1. C₂₀H₁₆Br₂ (space group P1̄): HSE06+D3 calculated band gap 4.2 eV